With r²SCAN, for the best-conducting or the mean polarisation, we obtain for Zr2PTe2 in R-3m (remark: above a zero of ε1 at 1.35 eV that is too damped to count) an energy of the lowest plasmon for the best-conducting or the mean polarisation of 7.65 eV. With r²SCAN, for the best-conducting or the mean polarisation, we obtain for LiMgIn2 in I4/mmm an energy of the lowest plasmon for the best-conducting or the mean polarisation of 11.52 eV. With r²SCAN, for the best-conducting or the mean polarisation, we obtain for HfNbS4 in P2/m (wavelength: 633, thickness: 10) an energy of the lowest plasmon for the best-conducting or the mean polarisation of 1.19 eV. With r²SCAN+rVV10, for the best-conducting or the mean polarisation, we obtain for HgI4 in C2/c (remark: above a zero of ε1 at 3.04 eV that is too damped to count) an energy of the lowest plasmon for the best-conducting or the mean polarisation of 4.42 eV. Calculations on Li2NiSb in F-43m with r²SCAN, for the best-conducting or the mean polarisation yield an energy of the lowest plasmon for the best-conducting or the mean polarisation of 2.00 eV. Calculations on SrZn2Al2 in I4/mmm with r²SCAN, for the best-conducting or the mean polarisation (remark: above a zero of ε1 at 1.57 eV that is too damped to count) yield an energy of the lowest plasmon for the best-conducting or the mean polarisation of 12.68 eV. With r²SCAN, for the best-conducting or the mean polarisation, we obtain for BaMo2N4 in P6_322 (remark: above a zero of ε1 at 0.30 eV that is too damped to count) an energy of the lowest plasmon for the best-conducting or the mean polarisation of 12.03 eV. With r²SCAN, for the best-conducting or the mean polarisation, we obtain for B2 MgAu (remark: above a zero of ε1 at 5.36 eV that is too damped to count) an energy of the lowest plasmon for the best-conducting or the mean polarisation of 7.66 eV. With r²SCAN, for the best-conducting or the mean polarisation, we obtain for CsCl-type CaTl an energy of the lowest plasmon for the best-conducting or the mean polarisation of 10.53 eV. Calculations on KBi2Te4 in P4/mmm with r²SCAN, for the best-conducting or the mean polarisation yield an energy of the lowest plasmon for the best-conducting or the mean polarisation of 5.22 eV. With r²SCAN, for the best-conducting or the mean polarisation, we obtain for NaSrBiI2 in I4/mmm an energy of the lowest plasmon for the best-conducting or the mean polarisation of 2.16 eV. With r²SCAN+rVV10, for the best-conducting or the mean polarisation, we obtain for NaTlI in Cmcm an energy of the lowest plasmon for the best-conducting or the mean polarisation of 2.97 eV. With r²SCAN, for the best-conducting or the mean polarisation, we obtain for BiSb in Amm2 an energy of the lowest plasmon for the best-conducting or the mean polarisation of 5.68 eV. Calculations on Hf2S in P6_3/mmc with r²SCAN, for the best-conducting or the mean polarisation yield an energy of the lowest plasmon for the best-conducting or the mean polarisation of 20.41 eV. With r²SCAN, for the best-conducting or the mean polarisation, we obtain for HfNiP in Pnma (remark: above a zero of ε1 at 0.78 eV that is too damped to count) an energy of the lowest plasmon for the best-conducting or the mean polarisation of 20.76 eV. Calculations on Na4AuPb in Fmmm with r²SCAN, for the best-conducting or the mean polarisation yield an energy of the lowest plasmon for the best-conducting or the mean polarisation of 7.69 eV. Calculations on Cu2TeI in P4mm with r²SCAN+rVV10, for the best-conducting or the mean polarisation yield an energy of the lowest plasmon for the best-conducting or the mean polarisation of 2.04 eV. With PBEsol, for the best-conducting or the mean polarisation, we obtain for NaBe2As2 in I4/mmm (wavelength: 633, thickness: 10) an energy of the lowest plasmon for the best-conducting or the mean polarisation of 2.37 eV. Calculations on Ni2CdIn8 in Cmmm with r²SCAN, for the best-conducting or the mean polarisation (remark: above a zero of ε1 at 0.70 eV that is too damped to count) yield an energy of the lowest plasmon for the best-conducting or the mean polarisation of 11.58 eV. Calculations on SrPt2Si2 in I4/mmm with r²SCAN, for the best-conducting or the mean polarisation (remark: above a zero of ε1 at 2.64 eV that is too damped to count) yield an energy of the lowest plasmon for the best-conducting or the mean polarisation of 16.26 eV. With r²SCAN, for the best-conducting or the mean polarisation, we obtain for LuMgPd2 in P6_3/mmc (remark: above a zero of ε1 at 2.46 eV that is too damped to count) an energy of the lowest plasmon for the best-conducting or the mean polarisation of 9.75 eV. With r²SCAN, for the best-conducting or the mean polarisation, we obtain for MgNiB in Pnma (remark: above a zero of ε1 at 2.99 eV that is too damped to count) an energy of the lowest plasmon for the best-conducting or the mean polarisation of 10.08 eV. Calculations on MgHgCd in P4mm (wavelength: 300, thickness: 10) with PBEsol, for the best-conducting or the mean polarisation yield an energy of the lowest plasmon for the best-conducting or the mean polarisation of 8.20 eV. With r²SCAN, for the best-conducting or the mean polarisation, we obtain for CaCo2Si2 in I4/mmm an energy of the lowest plasmon for the best-conducting or the mean polarisation of 16.68 eV. Calculations on Sr4NiAu in Pmc2_1 (wavelength: 633, thickness: 10) with PBEsol, for the best-conducting or the mean polarisation yield an energy of the lowest plasmon for the best-conducting or the mean polarisation of 4.37 eV. Calculations on Y2PdAg in Fm-3m (wavelength: 633, thickness: 10) with PBEsol, for the best-conducting or the mean polarisation (remark: above a zero of ε1 at 2.57 eV that is too damped to count) yield an energy of the lowest plasmon for the best-conducting or the mean polarisation of 10.69 eV. With PBEsol, for the best-conducting or the mean polarisation, we obtain for BaYTe2 in P6_3/mmc (wavelength: 633, thickness: 200) an energy of the lowest plasmon for the best-conducting or the mean polarisation of 10.78 eV. Calculations on Nb2CSb in P6_3/mmc (wavelength: 633, thickness: 10) with r²SCAN, for the best-conducting or the mean polarisation yield an energy of the lowest plasmon for the best-conducting or the mean polarisation of 18.53 eV. Calculations on Sr2InN in Cmcm with r²SCAN, for the best-conducting or the mean polarisation yield an energy of the lowest plasmon for the best-conducting or the mean polarisation of 7.47 eV. Calculations on LiSr2Ge3 in P6/mmm with r²SCAN, for the best-conducting or the mean polarisation (remark: above a zero of ε1 at 1.26 eV that is too damped to count) yield an energy of the lowest plasmon for the best-conducting or the mean polarisation of 12.23 eV. Calculations on ordered Ba0.5Sr0.5Al2 in F-43m (wavelength: 633, thickness: 10) with PBE, for the best-conducting or the mean polarisation yield an energy of the lowest plasmon for the best-conducting or the mean polarisation of 11.15 eV. With PBEsol, for the best-conducting or the mean polarisation, we obtain for ScTiN2 in R-3m (wavelength: 555, thickness: 200) (remark: above a zero of ε1 at 1.92 eV that is too damped to count) an energy of the lowest plasmon for the best-conducting or the mean polarisation of 13.19 eV.